Calculated properties

BEEF-vdW run on Ba3Mn2S6 (I4/mmm, tetragonal), no spin finished: density of states within about 0.4 eV of the Fermi energy = 1.151 states/eV per atom
DFT (PBEsol) run on TaNbRu4 (P-3m1, trigonal), on the lattice of TaNbCo4 finished: density of states within about 0.4 eV of the Fermi energy = 0.737 states/eV per atom
DFT-LDA run on TaNiPt (C2/m, monoclinic), at 6 GPa (remark: doubtful: the average over energy may be far from the value at the Fermi level itself, and can even change the other way) finished: density of states within about 0.4 eV of the Fermi energy = 0.491 states/eV per atom
r2SCAN meta-GGA run on SrCaPd8Sn4 (I422, tetragonal), on the lattice of SrCaNi8Sn4 finished: density of states within about 0.4 eV of the Fermi energy = 0.341 states/eV per atom